Calculated properties

Formula & Space group & System & Method & Computed energy gap [eV] \\
\hline
PbCuLa & P6$_{3}$mc, no. 186 & - & vdW-DF2 & 0.0 \\
VS$_{2}$ & P6$_{3}$mc, no. 186 & - & HSE06+D3(BJ) & 0.0 \\
CCl$_{3}$F$_{3}$Ge & C2/m, no. 12 & +1% [100] uniaxial strain & rev-vdW-DF2 & 4.8 \\
Ag4SeF2 & I4/mmm & on the lattice of Ag4SF2 & HSE06+D3 & 1.9 \\